Task: estimate the DFT (r2SCAN) result for MnFe4Al3 (space group P4/mmm, no. 123).
Answer: mass density 5.82 g cm⁻³, signed distance to the hull of all other phases (positive above) 76 meV atom⁻¹, atomisation energy per atom 4.26 eV atom⁻¹ and density of states at the Fermi level 0.39 per eV per atom

Task: estimate the DFT-PBEsol result for BaNbS3 (space group P63/mmc, no. 194).
Answer: mass density 4.85 g cm⁻³, signed distance to the hull of all other phases (positive above) 34 meV atom⁻¹ and density of states at the Fermi level 0.32 per eV per atom